Calculated properties

RuSi in Pm-3m, chromium interstitial migration / r2SCAN (remark: not checked against measurements) / highest saddle-point energy along the Cr diffusion path relative to bulk Cr 7.21 eV / E_int − E_min, with E_int for the true interstitial and E_min for the lowest-energy form, on a host site 0.00 eV
zircon (ZrSiO4), nitrogen at the oxygen position (NO), charge +2, spin 1/2, about C1 symmetry, nucleus: O with 1 Si at 1.60 Å and 2 Zr at 2.16 to 2.32 Å, 2.8 Å from the atom with the most spin / HSE06 (remark: a lower, rearranged state exists) / oxygen-17 hyperfine interaction tensor eigenvalue closest to zero 0.82 MHz / ¹⁷O A-tensor eigenvalue of intermediate magnitude 0.94 MHz / largest-magnitude principal value of the ¹⁷O hyperfine tensor -12.9 MHz / core correction A_1c to the ¹⁷O Fermi-contact hyperfine coupling 3.62 MHz
amorphous GaZnO_x (Ga/Zn = 2/1), Zn atom (bonded to 4 O; 3.69 Å from the defect) at an O vacancy (charge +2; the missing O was bonded to 2 Ga and 2 Zn; nearest metals Ga at 2.1 Å, Zn at 2.2 Å, Ga at 2.4 Å, Ga at 3.5 Å and Zn at 3.5 Å) / r2SCAN (remark: not checked against measurements; a learned potential made the glass; includes a lasting rearrangement of the glass; without the cell's charged background, about 0.2 eV higher per unit of positive charge; with the core hole its sign may differ) / initial-state Zn 1s core-level binding energy shift relative to the Zn average in the defect-free film 0.20 eV / initial-state zinc 1s core-electron binding energy minus that of the same atom without the defect -0.43 eV
reaction Zr(CH3CH(CH2)CH3)CpCl2* → ZrCpCl2* + CH3CH(CH2)CH3* on Al-terminated D023-ZrAl3(110) / RPBE//rev-vdW-DF2 (remark: this method puts whole depositions too far uphill) / ΔE of reaction with adsorbates at infinite separation -1.25 eV
a-HfO2 with 6.7 F/nm², ligand transfer F* + SiCl3(CH3) → Cl* + SiFCl2(CH3), which hands Cl to a top Hf atom (originally bonded to 5 F and 1 O), surface area of 1.19 nm² per cell / r2SCAN+rVV10 (remark: not checked against measurements; one patch of a glass that a learned potential made; the surface is metastable, as it has a lower form) / adsorption energy of the reactant in the initial state, negative when bound -0.78 eV / reaction energy from the separated reactants to the separated products -0.27 eV / E(adsorbed products) − E(separated reactants) -0.76 eV / reaction energy of the product desorption step 0.48 eV
CH3CH2OH(a) → CH3CHOH(a) + H(a) on the Mo(110) surface with a preadsorbed iodine density of 5.3 atoms/nm², in-plane cell area 1.12 nm² / harmonic transition-state theory on RPBE//rev-vdW-DF2 (remark: the layer rearranges into a higher form than its reference, and a lower one may exist; the barrier may be too high, as the path starts above the reactants' lowest state) / base-10 logarithm of the per-site reverse rate constant in s⁻¹ at 300 °C and unit coverages 8.6
reaction Ir(EtCp)(chd)* → Ir(EtCp)* + chd* on Ir(211) precovered with 7.7 CO per nm², 1.82 nm² cell, chd: 1,3-cyclohexadiene / rev-vdW-DF2 (remark: this method missed its lab check on clean surfaces' barriers; the barrier may be far too high, as the path may not begin at the reactant's lowest pose; the saddle has no imaginary mode on a rigid slab) / saddle-point energy with respect to the gaseous reactant -0.78 eV
aqueous reaction of H3PO4 with SiF3–N(SiH3)2 (a molecular model of silicon nitride) to cleave the Si–N linkage, 6 additional explicit water molecules, 1 M etchant, associative mechanism / r2SCAN-D4/SMD//B3LYP-D4 (remark: this method missed its lab check; ωB97M-V's Si-N barriers are far below those from measured etch rates) / Gibbs free energy barrier at 25 °C (largest rise from the reactants or any preceding minimum) 33.2 kJ mol⁻¹ / log10 k (Eyring, per bond, k in s⁻¹, 25 °C, 1 M etchant) 7.0
hydroxylated α-Al2O3(1-102), with 4.1 terminal OH and 4.1 bridging OH per nm², band of the rock of CH3 bonded to Si (the highest in wavenumber of 3 such; 3 modes per cell) at the reacting site after the step O-H* + SiMe3(NMe2) → O-SiMe3* + HNMe2, 1.2 nm² cell / rev-vdW-DF2 (remark: such values missed their lab check in r2SCAN+rVV10; the product may have lower forms) / intensity-weighted centroid of the harmonic frequencies 835 cm-1
Al2O3/Al0.25Ga0.75N(0001) stack, Ga atom (bonded to 4 N at 1.86 to 2.00 Å; 1.9 Å from the defect's centre; 1.6 Å into the Al0.25Ga0.75N from the interface at the N face (000-1) of Al0.25Ga0.75N) at an N dangling bond (backed by three Ga) (charge -1; 1.0 Å into the Al0.25Ga0.75N from the interface at the N face (000-1) of Al0.25Ga0.75N) in a stack / HSE06 ΔSCF (remark: atoms' shifts narrowly missed their lab check; one small model of the interface; the glass has partly ordered) / Ga 2p XPS chemical shift relative to the average binding energy inside defect-free Al0.25Ga0.75N -0.67 eV
Mg,W-codoped polar orthorhombic Hf0.5Zr0.5O2 (Pca2₁) with 6.25% Mg and 6.25% W on the cation sites, unstressed, one Hf14Zr14Mg2W2O64 SQS, uniform polarization inversion, polar → tetragonal → reversed polar / PBEsol (remark: not checked against measurements; the tetragonal structure is distorted) / transition-state energy for polarization switching, relative to the initial polar state 43.4 meV per formula unit / total energy change on polarization reversal with the dopant configuration frozen -3.0 meV per formula unit / spontaneous polarisation along c, taken as half the switched charge 53.5 μC/cm²
amorphous GaZnO_x (Ga/Zn = 1/1), Zn atom (neighbours O at 1.93, 1.99 and 2.06 Å; nearest metal Ga at 2.86 Å; 2.28 Å from the defect) with the most spin in its sphere at an O vacancy holding one H (charge 0; as H on metal; the missing O was bonded to 2 Ga and 1 Zn; nearest metals Ga at 1.7 Å, Ga at 1.9 Å, Zn at 2.3 Å, Zn at 3.0 Å and Zn at 3.3 Å) / HSE06 on r2SCAN geometries (remark: not checked against measurements; a learned potential made the glass; it may ionize in a larger cell; the isotropic part lacks core polarization; this form is never the stable one in HSE06) / ⁶⁷Zn isotropic hf coupling 357 MHz / smallest-magnitude principal value of the ⁶⁷Zn hyperfine tensor 346 MHz / principal ⁶⁷Zn hyperfine coupling constant of intermediate magnitude 347 MHz / principal ⁶⁷Zn HFCC (largest in magnitude) 377 MHz
bare (10-10) face of beta-Si3N4, O atom (bonded to H and C, and to Si of the surface) of intact adsorbed EtOH, coverage = 0.76/nm2 / r2SCAN ΔSCF on r2SCAN+rVV10 geometries (remark: its lab check passed, but had no case like this; a bond of the surface opens) / O 1s binding energy (referenced to the vacuum level of the adsorbate-free surface, calibrated to one measured line) 541.76 eV
clean InAs(110) surface, N atom (in C6H14N; bonded to 2 C, and to In of the surface) of the adsorbed product of the step SiH3(NiPr2) → SiH3* + NiPr2*, coverage = 0.64/nm2 / PBEsol ΔSCF on r2SCAN+rVV10 geometries (remark: not checked against measurements; the product may have lower forms) / N 1s XPS chemical shift vs. the N atom bonded to 2 C and Si in the free SiH3(NiPr2) molecule -2.33 eV
non-crystalline In–Ga–Zn oxide with [In]:[Ga]:[Zn] = 1:1:4, O atom (bonded to 1 In, 1 Ga and 1 Zn; 2.70 Å from the defect) at an O vacancy holding two H (charge 0; as two H on metals; the missing O was bonded to 1 In, 1 Ga and 2 Zn; nearest metals Ga at 1.8 Å, Zn at 2.1 Å, In at 2.4 Å, Zn at 2.6 Å and Ga at 3.3 Å) / r2SCAN (remark: not checked against measurements; a learned potential made the glass; with the core hole its sign may differ) / initial-state O 1s core-level binding energy shift relative to the O average in the defect-free film 0.11 eV / initial-state oxygen 1s core-electron binding energy minus that of the same atom without the defect -0.10 eV
Ru in Fm-3m, hydrostatic tensile loading / PBEsol (remark: past the first instability in r2SCAN) / hydrostatic stress σ_h (tension positive) at 16% average linear strain 49.8 GPa / hydrostatic stress σ_h (tension positive) at 18% average linear strain 48.6 GPa
non-crystalline In–Ga–Zn oxide with [In]:[Ga]:[Zn] = 4:1:1, O atom (bonded to 2 In and 2 Zn; 3.33 Å from the defect) at an O vacancy holding two H (charge +2; as one H on metal and a hydroxyl; the missing O was bonded to 4 In; nearest metals In at 2.1 Å, In at 2.3 Å, In at 2.5 Å, In at 2.6 Å and Ga at 3.3 Å) / r2SCAN (remark: such values missed their lab check; a learned potential made the glass) / electric quadrupole coupling constant C_Q of the O-17 nucleus -1.70 MHz / EFG tensor asymmetry 0.42
a single Si adatom on bare InP(110) / PBEsol (remark: the same calculation in r2SCAN+rVV10 missed its lab check on barriers; the adatom is metastable, as it's lower once it enters or rearranges the surface) / hopping barrier along the easiest diffusion direction 0.698 eV / E_d (hopping, second easiest direction) 0.811 eV
reaction of adsorbed MoF6 with adsorbed SiI3 to adsorbed MoF5 and adsorbed SiFI3 on Si-terminated hexagonal MoSi2(10-11) / harmonic transition-state theory on r2SCAN+rVV10//rev-vdW-DF2 (remark: the same calculation in rev-vdW-DF2 missed its lab check on barriers; the surface itself rearranges; an adsorbate has partly split; a much lower path may exist; only an estimate, as no saddle converged; further bonds break past the saddle) / 200 °C forward rate constant per site at unit coverages, log10(k/s⁻¹) -12.7 / 300 °C forward rate constant per site at unit coverages, log10(k/s⁻¹) -8.4 / 400 °C forward rate constant per site at unit coverages, log10(k/s⁻¹) -5.4
amorphous InZnO_x (In/Zn = 1/5), H atom (of a hydroxyl; nearest O at 0.983 and 1.76 Å; its O has Zn at 1.94 Å (which has 4 O), Zn at 2.03 Å (4 O), Zn at 2.26 Å (4 O)) at interstitial H (charge +1; as a hydroxyl; nearest metals Zn at 2.2 Å, Zn at 2.4 Å, Zn at 2.4 Å, Zn at 2.7 Å and In at 2.7 Å) / r2SCAN (remark: such values missed their lab check, which had only other elements; a learned potential made the glass; includes a lasting rearrangement of the glass) / ²H QCC (C_Q) 0.233 MHz / EFG tensor asymmetry 0.07
amorphous InZnO_x (In/Zn = 1/2), O atom (of those within 4 Å) whose 1s level changes most at an O vacancy (charge 0) / r2SCAN with half a core hole (remark: such values missed their lab check; a learned potential made the glass; some sites may ionize in a larger cell; some sites aren't minima in HSE06; some sites include a lasting rearrangement of the glass) / O K-edge XANES onset at 0.25 Mb (mean of the 9 sites with 1 In and 3 Zn nearest neighbours, broadened by 1 eV, energy scale aligned to the measured ZnO peak) 531.40 eV / normalized first moment of the O K-edge absorption spectrum over 528–548 eV (1 eV broadening, calibrated to the measured ZnO peak, 26-site average) 538.56 eV / centre of gravity of the oxygen K-edge X-ray absorption from 528 to 548 eV, with 1 eV broadening and the energy scale set by the measured ZnO peak, smallest of 26 site values 538.09 eV / highest O K-edge XAS centroid among 26 sites (528–548 eV window, 1 eV broadening, aligned to the experimental peak of ZnO) 538.99 eV / 1σ scatter in the centre of gravity of the oxygen K-edge absorption among 26 sites 0.24 eV / site-averaged O K-edge NEXAFS centroid for the 8 atoms with a first coordination shell of 2 In and 2 Zn (528–548 eV window, 1 eV broadening, calibrated to the experimental peak position of ZnO) 538.40 eV
Al in Fm-3m, dissolved Ga / PBEsol on r2SCAN geometries (remark: the same calculation in r2SCAN missed its lab check on differences between solutes) / equilibrium activation enthalpy of vacancy-assisted diffusion, with its most stable site as the zero of energy 1.26 eV
clean (2×1)-reconstructed Si0.5Ge0.5(001) under −2.0% epitaxial strain, matched to Si, reaction S (adatom) + Si (top layer) → S (top layer) + Si (adatom) (an adatom's exchange into the top layer), A = 2.36 nm² per surface cell / HSE06-D3(BJ)//r2SCAN+rVV10 (remark: not checked against measurements; one random arrangement of the alloy) / reaction energy 0.55 eV
cristobalite-like GeSe2 in I-42d, Bi on Se's site / HSE06 (remark: spin-orbit coupling matters here, and is left out; a charge may not be stable; the host's gap may be too narrow; not checked against measurements) / (+3/+1) level relative to the valence band maximum 0.02 eV / (+3/+1) level's depth below the conduction band minimum 2.42 eV
thermal ALD of CoSi2 on Co/Si-terminated CoSi2(110) from CoCp(CO)2, then SiH2I2, doses: 10 Pa for 2 s then 100 Pa for 10 s, with 5 s purges / a mean-field microkinetic model on RPBE//rev-vdW-DF2 (worse than guessing on published processes) (remark: this model missed its lab check; the precursor already loosens a ligand as it lands; the model has no sink for the precursor's carbon, so any that stays limits growth; no growth of CoSi2, with solid C favoured; that may be false, as this functional puts deposition too far uphill) / net Co deposition per ALD cycle at 100 °C 0.00 atoms/nm² / net Si deposition per ALD cycle at 100 °C 0.00 atoms/nm² / net Co deposition per ALD cycle at 200 °C 0.00 atoms/nm² / net Si deposition per ALD cycle at 200 °C 0.00 atoms/nm² / net Co deposition per ALD cycle at 400 °C 0.00 atoms/nm² / net Si deposition per ALD cycle at 400 °C 0.00 atoms/nm²
H–Ge(111) (one H on each surface Ge), ordered monolayer of the alkyne C20H38 (Ge-H* + R-C≡CH → Ge-CH=CHR*, R = octadecyl), molecular coverage 4.81 nm⁻², 2 per periodic cell / rev-vdW-DF2 (remark: this kind of calculation missed its lab check; such tilts were far too large) / mean tilt angle θ of the tails relative to the surface normal 34.5 deg
clean (110)-oriented tungsten surface, one impact of a neutral 50 eV Ar atom, incidence: normal, aim offset: 0.1 Å from center of widest top-layer gap, impact parameters: 1.57 Å (W, top) and 1.73 Å (W, top), slab: 0 K, depth origin: highest host atom (negative = above) / r2SCAN molecular dynamics (remark: one trajectory, not a mean) / lattice kinetic energy of the slab at time 28.1 fs 3.39 eV / lattice kinetic energy of the slab at time 34.8 fs 9.57 eV / lattice kinetic energy of the slab at time 39.3 fs 14.85 eV / lattice kinetic energy of the slab at time 61 fs 26.34 eV / lattice kinetic energy of the slab at time 93 fs 18.89 eV / lattice kinetic energy of the slab at time 112.5 fs 15.39 eV
α-quartz SiO2, tin-tin pair (SnSi–SnSi), charge -1, spin 1/2, about C1 symmetry, nucleus: Sn with 4 O at 1.94 to 2.03 Å, part of the defect, 2.03 Å from the atom with the most spin / r2SCAN on HSE06 geometries (remark: a lower, rearranged state exists; the isotropic part lacks core polarization) / ¹¹⁹Sn isotropic hyperfine parameter -5051 MHz / A_dip(¹¹⁹Sn) (A∥ = A_iso + 2A_dip) -108 MHz
the reaction Cu(P(CH3)3)(acac)(g) + 7/2 O3(g) → Cu(s) + CH3C(O)CHCO(g) + P(CH3)3(g) + CO2(g) + 7/2 O2(g) + 3/2 H2O(g), acac: acetylacetonate / ωB97M-V with measured sublimation enthalpies (remark: this method missed its lab check) / change in enthalpy on reaction, ΔH, at 298 K -12.81 eV
Ga dangling bond with three N back-bonds and added SH near the Si3N4 interface on the polar faces of GaN, 0.6 Å inside GaN from interface 1, Si3N4/GaN on the (0001) Ga face / HSE06 (remark: one site in one model; a lower structure may be missing; the passivant also bonds to other atoms; a nearby site is lower; a lower state of another sort isn't counted; its depth differs with its charge; this method missed its lab check) / energy of the +2/0 transition level relative to the valence-band edge of GaN 1.02 eV
1.3×10²¹ cm⁻³ V-doped SiC (polytype 4H, P63mc, C-site dopant fraction 2.78%), neutral charge state, periodic dopant images, hexagonal site coordinated by 4 Si, cell held at the pristine r2SCAN lattice, point symmetry m (Cs), SOC neglected / HSE06 on r2SCAN geometries (remark: not checked against measurements) / theoretical E_C − E_V of the undoped host 3.137 eV
B1 MgO, sodium-sodium pair (NaMg–NaMg), charge -1, spin 1/2, about C2v symmetry, nucleus: Mg with 6 O at 2.09 to 2.11 Å, 3.43 Å from the atom with the most spin, mean of 2 alike / HSE06 (remark: HSE06, which gave the structure, may spread the hole too far) / ²⁵Mg NQCC 0.85 MHz / Voronoi spin population of the atom -0.002 electrons